Calculated properties

rhombohedral CdAl$_4$As$_4$S (R3m) | r2SCAN, quasi-harmonic to first order | average linear CTE at 300 K (r2SCAN): 4.6 ppm/°C | r²SCAN mean coefficient of linear thermal expansion (CLTE) between 300 and 1000 K: 5.3 ppm/°C | average Grüneisen parameter at 300 K (r2SCAN): 0.62 | r2SCAN thermal pressure coefficient at 300 K: 0.98 MPa/K
monoclinic TlIn$_5$S$_7$ (P2$_1$/m) | r2SCAN+rVV10 | K$_0$: 50 GPa
monoclinic ZnSiAsP (Cc), temperature: 300, mass of: Si, mass: 65.4 | Boltzmann equation in r2SCAN+rVV10, with Si's mass set to 65.4 | orientation-averaged phonon thermal conductivity at 300 K from the Boltzmann transport equation using r²SCAN and a modified mass for one element: 24.55 W/(m·K) | largest eigenvalue of κ$_{lat}$ (r2SCAN, phonon BTE, T = 300 K, one element's mass altered): 25.92 W/(m·K) | lattice thermal conductivity along the least conductive direction at 300 K (BTE, r2SCAN, one element's atomic mass modified): 23.71 W/(m·K) | ratio of κ$_{ph}$ along the most conductive direction to that along the least conductive at 300 K with one element assigned a different mass (Boltzmann transport, r²SCAN meta-GGA): 1.09 | orientationally averaged lattice thermal conductivity κ$_l$ at 300 K with monoisotopic elements and mass substitution on one species (Peierls–Boltzmann equation, r2SCAN): 25.41 W/(m·K) | mean relative phonon linewidth at 300 K (BTE, r2SCAN, one element's mass changed): 0.71 %
orthorhombic Sr$_2$AlSi$_3$ (Imm2) | r²SCAN | volume: 23.4 Å³ per atom
rhombohedral magnesium hafnate (R3c) | HSE | net magnetic moment μ: 0.00 μB per atom
tetragonal Ba$_2$ZnGe$_2$O$_7$ (P$\bar{4}$2$_1$m) | r2SCAN+U | maximum zone-center phonon frequency without the nonanalytic correction: 837 cm-1 | relative contribution of the strongest band to the total infrared intensity: 23 % | IR intensity of the strongest mode: 1449 km/mol per formula unit | volume-normalized sum of all IR mode intensities: 31.75 km/mol per Å³
trigonal AlSiCN (P3m1) | r²SCAN | aa component of the lattice thermal conductivity tensor at 300 K (BTE with r2SCAN force constants): 334.35 W/(m·K) | lattice thermal cond. κ$_{latt}$ ∥ b (T = 300 K, r2SCAN, Boltzmann eq.): 334.35 W/(m·K) | c-axis lattice thermal conductivity at 300 K from the Boltzmann transport equation with r2SCAN: 231.93 W/(m·K) | phonon mean free path at which the normalized cumulative κ$_L$ reaches 0.5 (BTE with r2SCAN, T = 300 K): 461.4 nm | isotopically pure average lattice thermal conductivity at 300 K (r2SCAN, BTE): 308.02 W/(m·K) | τ$_{4ph}$⁻¹/τ$_{tot}$⁻¹ for heat-carrying modes (r2SCAN-BTE, T = 300 K): 1.6 %
hexagonal Ba$_3$O (P6$_3$/mcm) | r²SCAN | maximum on-site magnetic moment: 0.06 μB | J$_s$: 0.08 T | modulus of the electron spin polarization P(E$_F$): 22 %